DFT results

- Si₃₂P₄O₇₄ model of phosphosilicate glass with one phosphorus atom per eight silicon atoms, reaction P-O + HF → P-F + H-O of one molecule with one P-O bond, at one 1.59 Å bond picked for a low product, with the attacked P bonded to 4 O, and the leaving O to 2 P at an angle of 132° to the bond, in the product: r2SCAN+rVV10 (remark: the glass is a bond-switching model) attacked-P Bader charge 3.81 e, AIM charge on the departing oxygen atom -1.45 e, partial charge (Bader) on the molecule's F -0.82 e, q_Bader(transferred H) 0.71 e
- borophosphosilicate glass (BPSG) with 3 B and 2 P atoms per 14 Si atoms (Si₂₈B₆P₄O₇₅ cell), reaction P=O + NH3 → P(NH2)-OH of one molecule with one P=O bond, at one 1.45 Å bond picked for a low transition state, with the attacked P bonded to O at 1.45, O at 1.56, O at 1.57 and O at 1.58 Å, and the double bond's O to P at 1.45 Å, the 2nd of 2 such, at the transition state: r2SCAN+rVV10 (remark: the glass is a bond-switching model) attacked-P Bader charge 3.70 e, Bader charge of the double-bond O -1.40 e, partial charge (Bader) on the molecule's N -1.41 e, q_Bader(transferred H) 0.57 e